Calculated properties

Compound, Space group, System, Functional, Remark, Theoretical electronic band gap [eV]
barium calcium silver arsenide BaCaAg₂As₂, P-3m1, -1.5% [11-20] uniaxial strain, evGW0@r²SCAN, doubtful, 0.27
strontium tin sulfide Sr₂SnS₃, C2/c, -, HSE06, -, 2.62
NiRhCu₃ intermetallic, Imm2, with the lattice vectors of CoNiCu₃, r²SCAN+rVV10, -, 0.00
Pd5Ag2Se, I4mm, on the lattice of Pd5Ag2Te, HSE03+SOC, -, 0.00
scandium indium selenide ScInSe₃, P2/m, -, MN12-SX, -, 0.57
barium platinate (BaPtO₃), P6₃22, -, HSE06, -, 3.78
WReTe4, Pmmn, -, HSE06, -, 0.00
BrI, Cmcm, -, revPBE0, -, 3.00